Calculated properties

We ran LDA on In1 N1 Sc2 Ti1 (P4/mmm) (remark: doubtful: it includes the strain energy of another functional's geometry) and found that its energy of mixing from Ti3InN and Sc3InN in the Pm-3m structure is 25.00 meV/atom.